w-aluminum nitride, chlorine atom occupying a nitrogen lattice site, charge q = 0, with off-site relaxation of Cl by r2SCAN meta-GGA => minimum chlorine–aluminum separation within the combined coordination environment of Cl and its starting site 2.12 angstrom, stretching constant k(Cl–Al) for the nearest Al among atoms neighboring Cl or its starting site 10.7 eV/Å², Cl–Al distance for the 2nd to 4th nearest Al atoms among the neighbors of Cl and of its initial site 2.35 angstrom, stretching constant k(Cl–Al) for the 2nd–4th nearest Al among atoms neighboring Cl or its starting site 3.7 eV/Å²
zinc-blende aluminum phosphide, chlorine atom occupying a phosphorus lattice site, defect charge of +2 by DFT (PBEsol) => nearest-neighbor Cl–Al distance (4 Al atoms) 2.64 angstrom, spring constant along the Cl–Al axis for each of the 4 nearest Al atoms -0.3 eV/Å²